Simulation summary

Hf(OEt)4 adsorbed on bare Mo(110), coverage 0.65 per nm², intact; rev-vdW-DF2; shortest interfacial Hf-Mo bond, adsorbate Hf to substrate Mo 2.79 angstrom
low-density amorphous structure of InGaZnO4 at 5.53 grams per cubic centimetre, O atom (bonded to 1 Ga and 3 Zn; 3.14 Å from the defect) at an O vacancy holding one H (charge +1; as H on metal; the missing O was bonded to 1 In, 1 Ga and 1 Zn; nearest metals Zn at 1.9 Å, In at 2.1 Å, Ga at 2.7 Å, Zn at 3.4 Å and Zn at 3.4 Å); r2SCAN (remark: such values missed their lab check; a learned potential made the glass; includes a lasting rearrangement of the glass); nuclear quadrupole coupling constant C_Q of ¹⁷O -2.87 MHz; ηQ 0.88
reduced-density amorphous SiO2, one Ne atom, at one cell's lowest site, centred 3.07 Å from the nearest atom of the undisturbed glass, closest contact Ne to O 3.08 Å, at rest; r²SCAN+rVV10 (remark: the glass is a bond-switching model); harmonic wavenumber ν̃ of the highest-frequency guest mode in a rigid glass matrix 70 1/cm; 2nd highest guest harmonic frequency in the frozen-host approximation 40 1/cm
the aqueous cleavage of the Si-O bond of Si(OH)3-OB(OH)2 (a cluster model of borosilicate glass) by water, 3 further explicit waters, in pure water, associative path; ωB97M-V/SMD//B3LYP-D4 (remark: this method missed its lab check; in ωB97M-V/SMD it lies below a neighboring minimum, so is no barrier from that side); G(TS1) − G(separated reactants) for Si–O formation at 25 °C 46.2 kJ mol⁻¹; G_rel of the 3rd TS (Si–O bond scission with H transfer, T = 25 °C, zero at isolated reactants) 72.7 kJ mol⁻¹
the gas-phase dissociative ionization e⁻ + AsH2(iPr) → AsH2 + iPr⁺ + 2 e⁻; PBE0-D3(BJ)//ωB97X-D3(BJ) (remark: not checked against measurements); thermochemical threshold at 0 K 9.74 eV
octafluorocyclobutane adsorbed on Si(100)-(2×1), with one OH and one H on each dimer, and every OH on the same side of the row, coverage 0.85 per nm², intact; rev-vdW-DF2//r²SCAN+rVV10 (remark: not checked against measurements); energy of adsorption, negative when adsorption is favorable -0.30 eV
Re on Mo's site beside an adatom of H in free-standing monolayer 2H-MoSe2; HSE06 (remark: the same atoms are lower as another defect; not checked against measurements); pairing energy for neutral pair from neutral constituents (positive = bound) 0.70 eV
gaseous FeCpCl(CO)⁺, quartet, cation of: carbonylchloro(cyclopentadienyl)iron; ωB97X-D3(BJ); Hirshfeld ρs(Cl) 0.25; Hirshfeld spin population on the carbonyl ligand 0.01